Computed values

Compound; Symmetry; Case; Theory; Remark; Surface energy per unit area [J m-2]
cubic VMn2Co(110) slab; Fm-3m, no. 225; d_slab = 8.0 Å; LDA; doubtful: it includes the strain energy of another functional's geometry; 3.26
rhombohedral NiGeO3(0001) slab; R-3, no. 148; d_slab = 13.6 Å; GGA-PBEsol; -; 0.83
monoclinic Au4Cu2Zn3(001) slab; C2/m, no. 12; d_slab = 5.9 Å; BEEF-vdW; doubtful: it includes the strain energy of another functional's geometry; 0.74
trigonal Co2PtNiCu4(11-20) slab; P3m1, no. 156; d_slab = 6.4 Å; GGA-PBEsol; -; 2.12
tetragonal CsKPdH4(100) slab; I-4m2, no. 119; d_slab = 12.1 Å; r²SCAN; -; 0.15
trigonal LaPt2PdSi2(10-10) slab; P-3m1, no. 164; d_slab = 10.9 Å; r2SCAN+SOC; -; 1.70
Pt2B; Fddd; (010) surface, 8.6 Å film; MS1; doubtful: it includes the strain energy of another functional's geometry; 1.66
orthorhombic TaNb2Mo3(100) slab; Cmm2, no. 35; d_slab = 9.6 Å; HISS; doubtful: it includes the strain energy of another functional's geometry; 3.42
orthorhombic InTeS(110) slab; Cmcm, no. 63; d_slab = 11.3 Å; mBEEF; doubtful: it includes the strain energy of another functional's geometry; 0.42
orthorhombic MgSi2O5(001) slab; Cmcm, no. 63; d_slab = 9.6 Å; r²SCAN; -; 0.91
rhombohedral KHoS2(11-20) slab; R-3m, no. 166; d_slab = 4.0 Å; PET-OMat-S (machine-learned potential); not the ground state; 0.47
cubic Ta3Ga2N(001) slab; P4132, no. 213; d_slab = 5.2 Å; GGA-PBEsol; -; 2.48
tetragonal TaRu2(001) slab; I41/amd, no. 141; d_slab = 12.0 Å; BEEF-vdW; doubtful: it includes the strain energy of another functional's geometry; 2.74
monoclinic Ag3Al(001) slab; C2/c, no. 15; d_slab = 9.4 Å; mBEEF; doubtful: it includes the strain energy of another functional's geometry; 0.79
orthorhombic LaPdIn2(001) slab; Cmcm, no. 63; d_slab = 11.2 Å; r²SCAN; -; 1.07
rhombohedral Ca2LuSbO6(11-20) slab; R-3, no. 148; d_slab = 11.4 Å; PBEsol+D3; doubtful: it includes the strain energy of another functional's geometry; 1.54
Ag2ZnF5; Cmcm; (110) surface, 8.0 Å film; SOGGA; doubtful: it includes the strain energy of another functional's geometry; 0.21
tetragonal Ca5Ag4Zn(101) slab; P4/mmm, no. 123; d_slab = 3.6 Å; r2SCAN+rVV10; -; 0.92
cubic Cu3Sn(111) slab; Pm-3m, no. 221; d_slab = 6.6 Å; HSE06; doubtful: it includes the strain energy of another functional's geometry; 0.74
tetragonal GdPt2Ge2(100) slab; P4/nmm, no. 129; d_slab = 8.5 Å; HSE06; doubtful: it includes the strain energy of another functional's geometry; 1.11
MgPt2Ga; P63/mmc; (11-20) surface, 10.6 Å film; HISS; doubtful: it includes the strain energy of another functional's geometry; 1.38
TaPd; P4/nmm; (110) surface, 4.6 Å film; HSE06; doubtful: it includes the strain energy of another functional's geometry; 2.24
tetragonal potassium uranate (K2UO4); I4/mmm, no. 139; (001) surface, d_slab = 6.6 Å; PBEsol+SOC; doubtful: it includes the strain energy of another functional's geometry; 0.21
CaAlAsO; P63mc; (11-20) surface, 7.8 Å film; GGA-PBEsol; -; 0.85
orthorhombic Tl3Cd2I7(010) slab; Pbam, no. 55; d_slab = 7.4 Å; r²SCAN; doubtful: it includes the strain energy of another functional's geometry; 0.11
orthorhombic Ni5Si(001) slab; Pmmn, no. 59; d_slab = 9.8 Å; GGA-PBEsol; -; 2.72
Ru2PtAg; R3m; (11-20) surface, 8.1 Å film; HSE06; doubtful: it includes the strain energy of another functional's geometry; 2.17
tetragonal La2Ni4P3(100) slab; I-4m2, no. 119; d_slab = 7.9 Å; HSE06; doubtful: it includes the strain energy of another functional's geometry; 1.54
monoclinic Sn5Se6(010) slab; C2/m, no. 12; d_slab = 18.4 Å; SevenNet-l3i5 (machine-learned potential); -; 0.36
monoclinic Pt2GeSi2(010) slab; P21/m, no. 11; d_slab = 7.2 Å; HSE06; doubtful: it includes the strain energy of another functional's geometry; 1.44
trigonal Ti3Co2Cu(10-10) slab; P-3m1, no. 164; d_slab = 10.9 Å; SevenNet-l3i5 (machine-learned potential); -; 1.68
Cs3Rb2I5; C2/m; (100) surface, 22.9 Å film; HSE06; -; 0.20